DFT results

monoclinic HfO2 [P21/c], Lu-on-Hf substitution adjacent to a Lu-on-Hf substitution, charge -1, spin 1/2, about C1 symmetry, nucleus: Lu with 7 O at 2.15 to 2.32 Å, part of the defect, 2.3 Å from the atom with the most spin by r2SCAN on HSE06 geometries (remark: this charge is never the stable one) => net spin on the atom (in its Voronoi cell) 0.007 electrons
4H-SiC, Ga-on-Si substitution adjacent to the F interstitial, 4H polytype, charge -1, spin 1/2, on the hexagonal site of Si, about C1 symmetry, nucleus: C with 3 Si at 1.83 to 1.89 Å, with the most spin by r2SCAN on HSE06 geometries (remark: this charge is never the stable one) => net spin on the atom (in its Voronoi cell) 0.609 electrons